PbSi2 [P3m1] | DFT-PBEsol | bulk modulus: 57 GPa
trigonal S4 Ta1 Ti1 [P-3m1] | rev-vdW-DF2 | bulk modulus: 47 GPa
tetragonal Ni6 Pd1 Pt1 [P4/mmm] | PET-OMat-S (machine-learned potential) | bulk modulus: 197 GPa
hcp aluminium [P6_3/mmc], initial structure: hcp | DFT-PBEsol | bulk modulus: 79 GPa [experiment: Al (Fm-3m): bulk modulus = 75.2 GPa]
cubic nickel(II) selenide [Fm-3m] | DFT-PBEsol | bulk modulus: 132 GPa
orthorhombic Co3 Fe2 Ni3 [Fmmm] | DFT-PBEsol | bulk modulus: 221 GPa
tetragonal Pb4 Se5 Zn1 [I4/mmm] | GFN1-xTB (tight binding) | bulk modulus: 76 GPa
monoclinic Mn1 O2 Zn1 [Cm] | rigid-ion Morse (force field) (remark: doubtful) | bulk modulus: 114 GPa
BaSrMoWO8 [I-4] | PET-OMAD-S (machine-learned potential) | bulk modulus: 64 GPa
rhombohedral Bi2 O6 Sc1 Ti1 [R3] | PET-OMat-S (machine-learned potential) | bulk modulus: 109 GPa
CsRbNaScF6 [P42/mmc] | PET-MAD-S 1.6 (machine-learned potential) | bulk modulus: 42 GPa
HfSi3O8 [P2/m] | PET-MAD-S 1.6+D3(BJ) (machine-learned potential) | bulk modulus: 278 GPa
tetragonal Pb4 Pt1 Rh1 [I422] | DFT-PBE | bulk modulus: 77 GPa
cubic elemental selenium [Pm-3m] | DFT-PBEsol | bulk modulus: 82 GPa [experiment: Se (P3121): bulk modulus = 7.9 GPa (298 K, isothermal, crystalline)]
trigonal C1 Hf1 Mo1 [P3m1] | SevenNet-l3i5 (machine-learned potential) | bulk modulus: 214 GPa
trigonal ordered GaTe0.5Se0.25S0.25 [P3m1] | PET-MAD-S 1.6+D3(BJ) (machine-learned potential) | bulk modulus: 30 GPa